First-principles data

rev-vdW-DF2 run on formation of SiCl2SiCl3* and Cl* from Si2Cl6* on the Co/Si-terminated CoSi(100) slab with CH2CHCH2 preadsorbed at a surface density of 2.6 nm⁻², lateral cell area: 1.17 nm² finished: Cl-Si distance in the transition state (breaking bond) = 2.80 Å, magnitude of the transition state's imaginary frequency (rigid slab) = 59 cm-1, net Bader charge on the adsorbate in the transition state = -0.79 e, zero-point correction to the forward barrier = -0.01 eV
rev-vdW-DF2 run on Cl transfer to the surface (SiCl4* → SiCl3* + Cl*) on the Si-terminated (112) slab of tetragonal WSi2 with a preadsorbed Br layer of 6.4 atoms nm⁻², lateral cell area: 1.24 nm² (remark: the layer has a lower arrangement that the search missed; the surface itself rearranges; counts from the reactant's rearranged layer; the top may be too high, as its layer is in a higher form than the reactant's) finished: Cl-Si distance in the transition state (breaking bond) = 2.14 Å, magnitude of the transition state's imaginary frequency (rigid slab) = 78 cm-1, net Bader charge on the adsorbate in the transition state = -0.34 e, zero-point correction to the forward barrier = -0.02 eV
rev-vdW-DF2 run on the reaction SiH2Cl2* → SiH2Cl* + Cl* on Ni-terminated δ-Ni2Si(100) (axes b < a < c) precovered with 5.7 CO per nm², 1.05 nm² cell (remark: the barrier may be too high, as the path starts above the reactants' lowest state; the saddle has no imaginary mode on a rigid slab; the layer rearranges into a higher form than its reference, and a lower one may exist; the barrier may be too low, as DFT didn't follow the whole path) finished: Cl-Si distance in the transition state (breaking bond) = 3.33 Å, net Bader charge on the adsorbate in the transition state = -0.41 e, zero-point correction to the forward barrier = 0.03 eV
rev-vdW-DF2 run on elementary step SiHCl3* → SiHCl2* + Cl* on RuSi(110) (CsCl structure, Ru/Si termination) precovered with 14.4 Si nm⁻², lateral cell area: 0.97 nm² (remark: the surface itself rearranges) finished: Cl-Si distance in the transition state (breaking bond) = 2.15 Å, magnitude of the transition state's imaginary frequency (rigid slab) = 79 cm-1, net Bader charge on the adsorbate in the transition state = -0.37 e, zero-point correction to the forward barrier = -0.02 eV